Computed values

Crystal  Space group  Functional  Remark  Formation energy referenced to the F-43m phases of InAs and InSb [meV/atom]
ordered InSb0.5As0.5  P-4m2  HSE06  doubtful: it includes the strain energy of another functional's geometry  24.74